ZnTeO4 (P2/c) by r2SCAN -> magnetic moment 0.0 μB per atom